Simulation summary

ClI3K2Pd (Amm2) by derived from G0W0 from HSE06 -> E$_{g}$(G0W0) − E$_{g}$(HSE06) 1.42 eV